DFT results

According to hybrid DFT (HSE06), BeZn5Te6 [P3m1] has a volume of 27.9 Å³/atom.
According to DFT (r2SCAN), OsGaIn [I4mm] has a calculated VBM–CBM gap of 0.00 eV.
According to optPBE-vdW, HfTiAu2 [P4mm] has a lowest optical phonon frequency at Γ (imaginary shown as negative) of 91.52 1/cm.
According to r2SCANh, Sr2Sn [Fm-3m] (at 8 GPa) has a calculated Eg^dir of 0.791 eV.
According to MACE-MPA-0+D3(BJ) (machine-learned potential), MgCd3O4 [P-43m] (+1.5% uniaxial strain along [110]) has an energy relative to the unstrained structure of 0.631 meV atom⁻¹ and a uniaxial stress (+ tensile, − compressive) of 0.872 GPa.
At the hybrid DFT (HSE06) level, Pb4SnS3Se2 [Imm2] shows a calculated VBM–CBM gap of 0.54 eV.
According to DFT (PBEsol), CrFe2Pd2 [I4/mmm] (remark: doubtful) has an elastic stiffness constant C13 of 169.9 GPa, an elastic stiffness constant C33 of 253.6 GPa, an elastic stiffness constant C44 of 110.9 GPa, a largest atomic spin magnetic moment of 2.162 μ_B, a Poisson's ratio (Voigt–Reuss–Hill average) of 0.321 and an isotropic aggregate VP of 5.418 km s⁻¹.
According to r2SCAN+D3(BJ)-ATM, Na3MoO3F3 [R3] (biaxially strained by -3% in the (0001) plane) has an average high-frequency dielectric constant of 2.481, a directionally averaged long-wavelength refractive index of 1.575 and a linear birefringence (e-ray index minus o-ray index) of -0.093.
At the DFT (PBEsol) level, AgHg2InSeS3 [Cm] shows a volume of 25.4 Å³/atom.
At the HISS level, YNi3Al2 [Cmmm] (on the lattice of YNi3Ga2) shows a calculated VBM–CBM gap of 0.00 eV.
At the DFT (PBEsol) level, Cs3KPb4O6 [R3] shows an effective mass of electrons of 0.43 m_0.
According to DFT (PBEsol), Co7Cu [Fm-3m] has a magnetic moment of 1.38 μB per atom.